Simulation summary

Compound, Case, Method, Remark, Step energy anisotropy β(this step)/β(step ∥ [11̄0])
WSi2, "step along [1-11] on the (110) surface, C11b structure, unreconstructed, one layer high", r2SCAN+rVV10 on rescaled PBEsol geometries, "this method missed its lab check; not converged with the slab's thickness or the k-mesh; the unreconstructed terrace may be unstable against steps; sensitive to numerical error, as the lowest step costs so little", 233.13